First-principles data

- RuCp2 adsorbed on bare tetragonal SrTiO3(001), TiO2-ended, adsorbed without dissociation, 0.83/nm²: r2SCAN+rVV10 (remark: the real surface's reconstruction is left out) shortest Ru_ads–Ti_surf bond distance 3.76 angstrom, largest Ru-C bond length change upon adsorption 0.024 angstrom